{"compound": "amorphous Ga-Zn oxide (Ga:Zn = 5:1)", "system": "O atom (bonded to 2 Ga; 2.50 Å from the defect) at an O vacancy holding one H (charge -1; as H on metal; the missing O was bonded to 3 Ga; nearest metals Ga at 1.8 Å, Ga at 1.8 Å, Ga at 1.9 Å, Zn at 3.6 Å and Ga at 3.6 Å)", "method": "r2SCAN", "remark": "not checked against measurements; a learned potential made the glass; metals trap two of the electrons; without the cell's charged background, about 0.2 eV higher per unit of positive charge; with the core hole its sign may differ", "O 1s binding energy shift without final-state effects, relative to the O average in the defect-free film [eV]": -0.99, "initial-state chemical shift of the O 1s XPS binding energy from the same atom's defect-free value [eV]": -0.02}
{"compound": "amorphous In-Ga-O with In:Ga = 3:1", "system": "O atom (bonded to 2 In and 1 Ga; 3.14 Å from the defect) at an O vacancy (charge +2; the missing O was bonded to 3 In; nearest metals In at 2.4 Å, In at 2.6 Å, In at 2.8 Å, In at 2.8 Å and Ga at 2.9 Å)", "method": "r2SCAN", "remark": "not checked against measurements; a learned potential made the glass; without the cell's charged background, about 0.2 eV higher per unit of positive charge; with the core hole its sign may differ", "O 1s binding energy shift without final-state effects, relative to the O average in the defect-free film [eV]": 0.11, "initial-state chemical shift of the O 1s XPS binding energy from the same atom's defect-free value [eV]": 0.12}
{"compound": "amorphous In-Ga-Zn oxide (In:Ga:Zn = 2:3:1)", "system": "O atom (bonded to 1 In, 1 Ga and 1 Zn; 3.42 Å from the defect) at interstitial H (charge -1; as H on metal; nearest metals Ga at 1.7 Å, Zn at 1.7 Å, Ga at 2.5 Å, In at 3.5 Å and In at 3.6 Å)", "method": "r2SCAN", "remark": "not checked against measurements; a learned potential made the glass; usually not the lowest form at this charge; includes a lasting rearrangement of the glass; without the cell's charged background, about 0.2 eV higher per unit of positive charge; with the core hole its sign may differ", "O 1s binding energy shift without final-state effects, relative to the O average in the defect-free film [eV]": -0.04, "initial-state chemical shift of the O 1s XPS binding energy from the same atom's defect-free value [eV]": 0.20}
{"compound": "a-InGaZnO (In:Ga:Zn = 1:2:1)", "system": "O atom (bonded to 2 Ga and 1 Zn; 2.63 Å from the defect) at an O vacancy holding two H (charge 0; as two H on metals; the missing O was bonded to 2 Ga and 1 Zn; nearest metals Ga at 1.7 Å, Zn at 2.6 Å, Ga at 2.6 Å, Ga at 3.1 Å and Ga at 3.1 Å)", "method": "r2SCAN", "remark": "not checked against measurements; a learned potential made the glass; includes a lasting rearrangement of the glass; with the core hole its sign may differ", "O 1s binding energy shift without final-state effects, relative to the O average in the defect-free film [eV]": 0.20, "initial-state chemical shift of the O 1s XPS binding energy from the same atom's defect-free value [eV]": 0.12}
{"compound": "amorphous In-Ga-O with In:Ga = 1:1", "system": "O atom (bonded to 3 Ga; 3.40 Å from the defect) at interstitial H (charge +1; as a hydroxyl; nearest metals Ga at 2.4 Å, Ga at 2.7 Å, In at 2.8 Å, In at 2.8 Å and In at 2.8 Å)", "method": "r2SCAN", "remark": "not checked against measurements; a learned potential made the glass; without the cell's charged background, about 0.2 eV higher per unit of positive charge; with the core hole its sign may differ", "O 1s binding energy shift without final-state effects, relative to the O average in the defect-free film [eV]": 1.09, "initial-state chemical shift of the O 1s XPS binding energy from the same atom's defect-free value [eV]": 0.11}
{"compound": "amorphous In-Ga-O with In:Ga = 1:2", "system": "O atom (bonded to 1 In and 2 Ga; 2.99 Å from the defect) at interstitial H (charge -1; as H on metal; nearest metals Ga at 1.5 Å, Ga at 2.8 Å, Ga at 3.0 Å, Ga at 3.3 Å and In at 3.4 Å)", "method": "r2SCAN", "remark": "not checked against measurements; a learned potential made the glass; usually not the lowest form at this charge; without the cell's charged background, about 0.2 eV higher per unit of positive charge; with the core hole its sign may differ", "O 1s binding energy shift without final-state effects, relative to the O average in the defect-free film [eV]": 0.55, "initial-state chemical shift of the O 1s XPS binding energy from the same atom's defect-free value [eV]": 0.00}
{"compound": "amorphous In-Ga-Zn oxide (In:Ga:Zn = 1:1:2)", "system": "O atom (bonded to 1 Ga and 3 Zn; 2.55 Å from the defect) at an O vacancy with one H 2.1 Å away (charge -1; as H on metal; the missing O was bonded to 1 Ga and 3 Zn; the metals nearest to the vacant site are Ga at 1.5 Å, Zn at 1.7 Å, Zn at 1.8 Å, Zn at 2.0 Å and Zn at 3.3 Å)", "method": "r2SCAN", "remark": "not checked against measurements; a learned potential made the glass; it may ionize in a larger cell; metals trap two of the electrons, and in HSE06 such forms are almost never as stable as charge +1; without the cell's charged background, about 0.2 eV higher per unit of positive charge; with the core hole its sign may differ", "O 1s binding energy shift without final-state effects, relative to the O average in the defect-free film [eV]": 0.24, "initial-state chemical shift of the O 1s XPS binding energy from the same atom's defect-free value [eV]": -0.31}
{"compound": "amorphous In-Ga-Zn oxide (In:Ga:Zn = 3:2:1)", "system": "O atom (bonded to 1 In and 2 Ga; 3.52 Å from the defect) at interstitial H (charge -1; as H on metal; nearest metals Zn at 1.7 Å, In at 2.0 Å, Ga at 3.0 Å, In at 3.3 Å and Zn at 3.4 Å)", "method": "r2SCAN", "remark": "not checked against measurements; a learned potential made the glass; usually not the lowest form at this charge; includes a lasting rearrangement of the glass; without the cell's charged background, about 0.2 eV higher per unit of positive charge; with the core hole its sign may differ", "O 1s binding energy shift without final-state effects, relative to the O average in the defect-free film [eV]": -0.12, "initial-state chemical shift of the O 1s XPS binding energy from the same atom's defect-free value [eV]": -0.19}